DFT results

crystal & symmetry & system & method & remark & result \\
\hline
cubic Si (silicon) & #227 & interstitial palladium at an extrinsic stacking fault (ESF) on the (111) plane, charge state 0 & HSE06 on r2SCAN geometries (VASP) & not checked against measurements & segregation energy at the most favorable site in or next to the fault (negative if bound) -0.047 eV \\
hydrogen interstitial (H_i) in low-density amorphous InGaZnO4, density 5.53 g/cc & - & structure 1, 168 atoms per cell & DD-PBE0 + transition-state theory with r2SCAN prefactors & a learned potential made the glass; the activation energy is too high, to judge by measurements & activation energy for defect diffusion (charge +1, 100–400 °C) 1.16 eV; log10 of the pre-exponential factor of the diffusion coefficient in cm²/s, q = +1, from 100 to 400 °C -1.0 \\
gas-phase dissociation GaCl(OiPr) → Ga(OiPr) + Cl & - & - & CCSD(T)//ωB97X-D3(BJ) & not checked against measurements & bond cleavage energy at 0 K 2.09 eV \\
amorphous In-Zn-O with In:Zn = 1:3 & - & metal with a share of the trapped electrons at interstitial H (charge -1; with two electrons trapped on metals) & DFT-r2SCAN & such values missed their lab check, which had only other elements; a learned potential made the glass; most sites may ionize in a larger cell; some sites include a lasting rearrangement of the glass; most sites are probably less stable than at charge +1 & mean magnitude of the ¹¹⁵In quadrupolar coupling constant C_Q over 14 sites where that atom is In 218 MHz; min. absolute ¹¹⁵In QCC (C_Q, 14 In sites) 115 MHz; ¹¹⁵In nuclear quadrupole coupling constant C_Q (absolute value, maximum over 14 indium sites) 392 MHz; ¹¹⁵In NQCC (C_Q) magnitude scatter (1σ, N = 14 In sites) 84 MHz; average absolute ¹¹⁵In quadrupole coupling constant C_Q for the 4 sites where In is bonded to 3 O 308 MHz; average absolute ¹¹⁵In quadrupole coupling constant C_Q for the 8 sites where In is bonded to 4 O 191 MHz \\